DFT results

| Crystal | System | Theory | Remark | ε_vert(-2→-1) − E_VBM(Al0.25Ga0.75N) [eV] | Reorganisation energy released in charge state -1 after vertical charge transition from -2 [eV] | Configuration coordinate displacement ΔQ for the -1/-2 transition [amu^½ Å] |
|---|---|---|---|---|---|---|
| Al2O3/Al0.25Ga0.75N(0001) interface with a nearby nitrogen vacancy | 1.5 Å into the Al0.25Ga0.75N from interface 1, the Ga face, (0001), of Al0.25Ga0.75N against Al2O3, at a site bonded to 1 Al + 3 Ga | DFT-HSE06 | one site in one model; one charge is only metastable; this method missed its lab check | 3.30 | 0.99 | 4.0 |